First-principles data

When a two-dimensional (2D) nanosheet of orthorhombic PbO [Pnma] (1 ML) is calculated with vdW-DF (remark: doubtful), the hole effective mass (harmonic mean over directions) is 0.525 mₑ.
We ran TM on tetragonal AlGaSrS₄ [P4/nbm] and found that its hole effective mass (harmonic mean over directions) is 0.926 mₑ.
When monoclinic Pt₂S₃Se [C2/m] is calculated with rev-vdW-DF2 (remark: doubtful), the hole effective mass (harmonic mean over directions) is 0.833 mₑ.
We ran rVV10 on monoclinic SbSeS [Cm] and found that its hole effective mass (harmonic mean over directions) is 0.291 mₑ and its energy relative to the composition-weighted average of SbSe₂ and SbS₂ in their C2/m forms is 9.077 meV atom⁻¹.
We ran LDA on a two-dimensional (2D) nanosheet of monoclinic ScSbS₃ [P2₁/m] (1 ML) and found that its hole effective mass (harmonic mean over directions) is 0.815 mₑ.
When monoclinic AlInS₃ [C2/m] is calculated with r²SCAN+D3(BJ)-ATM, the hole effective mass (harmonic mean over directions) is 2.401 mₑ.
We ran HLE16 on trigonal TeP₂O₆Cl₂ [P3̄] and found that its hole effective mass (harmonic mean over directions) is 3.069 mₑ.
We ran r²SCAN+rVV10 on a sheet of CoI3 [C2/m] (1 layer) and found that its hole effective mass (harmonic mean over directions) is 0.723 mₑ.